DFT results

We ran RPBE//r²SCAN+rVV10 on the reaction O-HfCl3* + H2Se → O-HfCl2(SeH)* + HCl (co-reactant's ligand exchange; following O-H* + HfCl4 → O-HfCl3* + HCl; the grafted Hf is bonded to one O and one OH of the surface) on α-cristobalite SiO2(101) with 4.9 single silanols per nm² (1.63 nm² cell) (remark: not checked against measurements) and found that its adsorption energy prior to reaction, negative for binding is 0.01 eV, its energy change on going from the separated reactants to the separated products is 0.63 eV, its reaction energy at the most stable site found, from separated reactants to separated products is 0.56 eV, its product-complex energy relative to the separated reactants (products adsorbed, not yet desorbed) is 0.59 eV and its desorption energy E<sub>des</sub> (gaseous product) is 0.04 eV.

We ran RPBE//r²SCAN+rVV10 on the etch step (*Ge)SiF3 + F2(g) → *GeF + SiF4(g) (F2 breaking the last Si-Ge back bond; once the site has reacted with 2 F2; Ge in place of three of the site's Si neighbours) on Si(100)-(2×1):F with one F on each dimer atom (lateral cell area of 1.18 nm²) (remark: not checked against measurements) and found that its pre-reaction adsorption energy, negative for a bound state is 0.11 eV and its energy change of reaction, separated reactants to products after desorption is -7.04 eV.